Simulation summary

formula	case	functional	remark	result
F-transfer step from adsorbed RuF3 to the Ru(0001) surface, RuF3* → RuF2* + F*	-	harmonic transition-state theory on optB88-vdW//rev-vdW-DF2	the same calculation in rev-vdW-DF2 missed its lab check on barriers	log10 of the rate constant of the forward reaction in s⁻¹ at 200 °C 8.9; log10 of the rate constant of the forward reaction in s⁻¹ at 300 °C 9.7; log10 of the rate constant of the forward reaction in s⁻¹ at 400 °C 10.3; log10 k_b (s⁻¹ per site, unit coverages) at 300 °C 9.0
the reaction NH3* → NH2* + H* on Mo(110) precovered with 8.0 O per nm²	1.12 nm² cell	harmonic transition-state theory on optB88-vdW//rev-vdW-DF2	the same calculation in rev-vdW-DF2 missed its lab check on clean surfaces' barriers	log10 of the rate constant of the forward reaction in s⁻¹ at 200 °C 2.9; log10 of the rate constant of the forward reaction in s⁻¹ at 300 °C 4.6; log10 of the rate constant of the forward reaction in s⁻¹ at 400 °C 5.7; log10 k_b (s⁻¹ per site, unit coverages) at 300 °C 1.9
the reaction cyclo[CCCHCHCHCH]* → CCHCHCHCHC* on Rh(111)	-	harmonic transition-state theory on r2SCAN+rVV10//rev-vdW-DF2	the same calculation in rev-vdW-DF2 missed its lab check on barriers; the barrier may be too low, as DFT didn't follow the whole path; the slab's lower magnetic state isn't used	log10 of the rate constant of the forward reaction in s⁻¹ at 200 °C 5.4; log10 of the rate constant of the forward reaction in s⁻¹ at 300 °C 6.8; log10 of the rate constant of the forward reaction in s⁻¹ at 400 °C 7.8; decadic logarithm of the backward rate coefficient in s⁻¹ at 300 °C 0.8